Simulation summary

At the r2SCAN level, CsMn2Bi2 [C2/m] shows a heat of formation of -0.3 eV/atom. At the r2SCAN+rVV10 level, KLiCdS2 [I-4m2] shows a heat of formation of -1.2 eV/atom. According to r2SCAN, Hf6IrPbBi [P-6] has an atomic volume of 22 Å3/atom. According to r2SCAN, Mg2NbN3 [P-3m1] has a heat of formation of -1.0 eV/atom. According to r2SCAN, half-Heusler YPtSb has a ΔE for decomposition yielding solid Sb of 1.37 eV per Sb atom and a first-step mass loss due to Sb release of 30.0 %. According to r2SCAN, Ba2Ti2Ta3O9 [P4/mmm] has a ρ_calc of 8.49 g/cm³, an E_compound − E_competing phases of 6 meV per atom, a cohesive energy (E_coh) of 6.92 eV/atom and a DOS(E_F) of 0.24 per eV per atom. According to HSE06, Sr2MnCd2As2O2 [I4/mmm] has an electronic band gap at the HSE06 level of 1.54 eV. At the r2SCAN+rVV10 level, NaPbNbTcO6 [P1] shows a ρ_calc of 7.02 g/cm³, an E_compound − E_competing phases of 11 meV per atom and a cohesive energy (E_coh) of 5.63 eV/atom. At the r2SCAN+rVV10 level, Cs3As2Cl9 [R3m] shows a net magnetization of 0.0 μB/atom. At the r2SCAN level, MnB2 [Pbam] shows a ρ_calc of 4.99 g/cm³, a cohesive energy (E_coh) of 5.37 eV/atom and a DOS(E_F) of 0.129 per eV per atom. Measurements on MnB2 (P6/mmm) find a density of 5.3 g/cm³. At the r2SCAN+rVV10 level, BaInS2Br [C222_1] shows an atomic volume of 31 Å3/atom. According to r2SCAN, Sr3Mn2As3H [P-62m] has an atomic volume of 25 Å3/atom. According to r2SCAN+rVV10, CsCuBr3 [I4/mcm] has a ρ_calc of 4.91 g/cm³, an E_compound − E_competing phases of -29 meV per atom, a cohesive energy (E_coh) of 2.99 eV/atom and a DOS(E_F) of 0.16 per eV per atom. According to PBE, HfCo4Ge2 [P42/mnm] has a largest local moment of 0.67 Bohr magnetons, a μ_0M_s of 0.00 T, a spin polarization ratio at the Fermi energy (absolute value) of 0.0 % and an E(lowest non-FM order) − E(FM) of -5 meV per magnetic atom. At the r2SCAN+rVV10 level, Ag2ScInS4 [P3m1] shows a heat of formation of -1.0 eV/atom. At the r2SCAN+U level, LaAc3Fe4O12 [P4_2/nmc] shows an atomic volume of 13 Å3/atom.